crystal  symmetry  theory  result
half-Heusler LiMgSb  F-43m  r2SCAN  K0 40 GPa
orthorhombic SrCaZn  #62  r2SCAN  calculated band gap 0.0 eV